| compound | symmetry | case | method | remark | substitution energy [eV] |
|---|---|---|---|---|---|
| M-fergusonite lutetium orthoniobate | - | Sb substitutional on Nb (Sb_{Nb}), 1 in every 4 substituted | HSE06 | doubtful: it includes the strain energy of another functional's geometry | 5.35 |
| Ruddlesden–Popper Sr3Ti2O7 | I4/mmm | Au substitutional on Ti (Au_{Ti}), 1 in every 8 substituted | HSE06 | doubtful: it includes the strain energy of another functional's geometry | 12.19 |
| triclinic CaGe2O5 | - | Cu substitutional on Ge (Cu_{Ge}) (site 3 of 3), 1 in every 8 substituted | r2SCAN | - | 5.94 |
| HfRhPtAl | I-4m2 | Si substitutional on Al (Si_{Al}), 1 in every 8 substituted | r2SCAN+D3(BJ)-ATM+SOC | - | 1.01 |
| LaGa3 | P63/mmc | Pb substitutional on Ga (Pb_{Ga}), 1 in every 18 substituted | PBEsol | - | 0.71 |
| Cu2ZnGeTe4 | I-42m | Co substitutional on Ge (Co_{Ge}), 1 in every 4 substituted | SevenNet-l3i5 (machine-learned potential) | - | 1.05 |
| Sc8BiSb5 | I-4 | As substitutional on Sb (As_{Sb}) (site 1 of 2), 1 in every 10 substituted | r2SCAN | - | -0.62 |
| orthorhombic silver aluminium oxide | - | Nb substitutional on Al (Nb_{Al}), 1 in every 8 substituted | HSE06 | doubtful: it includes the strain energy of another functional's geometry | 2.15 |
| GeSi7 | P2/c | C substituting for Ge, 1 in 4 | LDA | - | 1.14 |
| Sc2C | P-3m1 | Li substituting for Sc, 1 in 18 | vdW-DF2 | - | 0.96 |
| tetragonal iron hemiboride | - | As substitutional on Fe (As_{Fe}), 1 in every 16 substituted | r2SCAN+rVV10 | - | 2.63 |
| M'-lutetium orthotantalate | P2/c | Sr substitutional on Lu (Sr_{Lu}), 1 in every 4 substituted | PBEsol | - | 4.17 |
| Cs4In2S5 | P-1 | Ba substituting for Cs (3-fold site), 1 in 16 | r2SCAN | - | 0.03 |
| CaMnC2O6 | R-3 | Ag substituting for Ca, 1 in 4 | mBEEF | doubtful: it includes the strain energy of another functional's geometry | 7.16 |
| Cd5ZnS3Te3 | Cm | Hg substitutional on Cd (Hg_{Cd}) (site 2 of 5), 1 in every 15 substituted | PBEsol | - | 0.79 |
| La2InBi5 | Cmmm | Hg substitutional on In (Hg_{In}), 1 in every 4 substituted | r2SCAN | - | 0.09 |
| BaPbSn2O6 | Pmm2 | K substitutional on Ba (K_{Ba}), 1 in every 4 substituted | HSE06 | doubtful: it includes the strain energy of another functional's geometry | 5.43 |
| strontium scandate | Cmcm | La substitutional on Sr (La_{Sr}), 1 in every 6 substituted | HSE06 | - | 0.04 |
| Ti2VFe | P4/mmm | Ta substituting for V, 1 in 8 | PET-OMat-S (machine-learned potential) | - | 0.10 |
| copper aluminium ditelluride | I-42d | Au substitutional on Al (Au_{Al}), 1 in every 10 substituted | SevenNet-0 (machine-learned potential) | - | 0.90 |
| Ta3CrSe8 | P-6m2 | Sb substituting for Ta (site 2 of 2), 1 in 9 | optB88-vdW | not the ground state; doubtful: it includes the strain energy of another functional's geometry | 3.26 |
| NbWSe3Te | P3m1 | Sb substituting for Te (site 2 of 2), 1 in 6 | r2SCAN | doubtful: it includes the strain energy of another functional's geometry | 1.33 |
| Y4SiSeS2 | P2/m | Lu substitutional on Y (Lu_{Y}) (next to 3 S, 1 Se and 2 Si), 1 in every 16 substituted | r2SCAN | - | 0.32 |
| Li4CuNBr2 | Immm | Te substitutional on Br (Te_{Br}), 1 in every 10 substituted | HSE06 | doubtful: it includes the strain energy of another functional's geometry | 2.13 |
| Ba5Ta4O15 | P-3m1 | Cd substitutional on Ta (Cd_{Ta}) (3-fold site), 1 in every 4 substituted | r2SCAN | - | 11.99 |
| Sc3Ni8In | R3m | Ga substitutional on In (Ga_{In}), 1 in every 4 substituted | SevenNet-l3i5 (machine-learned potential) | - | -0.23 |
| Zr3AlC2 MAX phase | - | Ca substitutional on Zr (Ca_{Zr}) (6-fold site), 1 in every 18 substituted | LDA | doubtful: it includes the strain energy of another functional's geometry | 3.75 |
| VNiSi | P3m1 | Ge substitutional on Si (Ge_{Si}) (next to 4 Ni), 1 in every 12 substituted | PET-OMat-S (machine-learned potential) | - | 0.45 |
| SrCaNi4Sn2 | P-6m2 | Sb substituting for Sn, 1 in 8 | vdW-DF-cx | doubtful: it includes the strain energy of another functional's geometry | -0.28 |
| stannite-type CZGeSe | - | Si substitutional on Se (Si_{Se}), 1 in every 16 substituted | r2SCAN+D3(BJ) | - | 2.35 |
| stannite Cu2HgSnSe4 | I-42m | Si substitutional on Cu (Si_{Cu}), 1 in every 8 substituted | MACE-MPA-0+D3(BJ) (machine-learned potential) | - | 1.31 |
| Au4In7Bi | P-43m | Sb substitutional on Bi (Sb_{Bi}), 1 in every 4 substituted | PBEsol | - | -0.07 |